First-principles data

1. loss of H⁺ from the neutral complex [Zr(C<sub>2</sub>O<sub>4</sub>)<sub>2</sub>(H<sub>2</sub>O)<sub>4</sub>] to give [Zr(C<sub>2</sub>O<sub>4</sub>)<sub>2</sub>(OH)(H<sub>2</sub>O)<sub>3</sub>]⁻ in water, ligand, in any protonation state: oxalate: LC-ωPBE-D3(BJ)/SMD//B3LYP-D4 with no outer waters and a literature proton hydration energy (remark: the same calculation in ωB97M-V/SMD missed its lab check; the method's mean absolute error on like measurements is 4.1 log units) pKa value at 25 °C 2.5
2. loss of H⁺ from the neutral complex [Sn(H<sub>2</sub>PO<sub>4</sub>)(OH)<sub>3</sub>(H<sub>2</sub>O)<sub>2</sub>] to give [Sn(HPO<sub>4</sub>)(OH)<sub>3</sub>(H<sub>2</sub>O)<sub>2</sub>]⁻ in water, ligand, in any protonation state: phosphate: ωB97M-V/SMD//B3LYP-D4 with 12 explicit outer waters plus a DLPNO-CCSD(T) correction found without them (remark: the same calculation in ωB97M-V/SMD missed its lab check; the method's mean absolute error on like measurements is 1.9 log units) pKa value at 25 °C 3.8